Simulation summary

Task: estimate the ωB97M-V//PBE0-D3(BJ) result for the gas-phase reaction BH2(iPr) → BH3 + propene (remark: not checked against measurements).
Answer: enthalpy of reaction at 298 K 126.4 kJ/mol, Gibbs free energy change of the reaction at 298 K and 1 bar 83 kJ/mol, Gibbs free energy change of the reaction at 500 K and 1 bar 54 kJ/mol and Gibbs free energy change of the reaction at 700 K and 1 bar 25 kJ/mol

Task: estimate the PBE0-D3(BJ) result for the gas-phase reaction Zr(OiPr)4 → ZrH(OiPr)3 + Me2CO (remark: not checked against measurements).
Answer: enthalpy of reaction at 298 K 217.2 kJ/mol and molar reaction entropy Δ_rS_m at 298 K and 1 bar 160 J/(mol K)